Simulation summary

TiNb2Al [P42/mmc]; hybrid DFT (HSE06); formation enthalpy: -0.23 eV atom⁻¹
NbW3Se5Te3 [P3m1, no. 156]; SCAN (remark: doubtful: it includes the strain energy of another functional's geometry); formation enthalpy: -0.39 eV atom⁻¹
Zr2VReGe2 [P-4m2, no. 115]; DFT (r2SCAN); formation enthalpy: -0.65 eV atom⁻¹
PtCoAl [P63/mmc, no. 194]; MACE-MPA-0 (machine-learned potential); formation enthalpy: -0.52 eV atom⁻¹
TiScBr6 [R-3]; SevenNet-l3i5 (machine-learned potential); formation enthalpy: -1.50 eV atom⁻¹
In3GaAs3P [P4/mmm]; PET-OMAD-S (machine-learned potential); formation enthalpy: -0.03 eV atom⁻¹
Sn3Ge5Te8 [Cm, no. 8]; hybrid DFT (HSE06) (remark: doubtful: it includes the strain energy of another functional's geometry); formation enthalpy: -0.11 eV atom⁻¹
LuMn2Ge2 [I4/mmm]; PET-OMat-S (machine-learned potential); formation enthalpy: -0.47 eV atom⁻¹